DFT results

crystal & space group & functional & remark & phonon contribution to the basal-plane electrical resistivity at 300 K [micro-ohm cm] & phonon contribution to the c-axis resistivity at 300 K [micro-ohm cm] & total EPC strength λ & electronic MFP λ_e (T = 300 K) [nm] \\
\hline
WTaCSi & No. 156 & PBEsol & doubtful & 74.74 & 63.00 & 0.962 & 1.906 \\